Simulation summary

At the DFT-r2SCAN level, Sn2Ta5Si (I4/mcm) shows a volume of 17.8 Å³ per atom.
At the DFT-r2SCAN level, Mg2PSe (Cmmm) shows a volume of 21.2 Å³ per atom.
At the DFT-r2SCAN level, ZrScPSe (R3m) shows a volume of 19.7 Å³ per atom.
According to DFT-r2SCAN, ZrAgTeO6 (C2/c) has a volume of 13.4 Å³ per atom.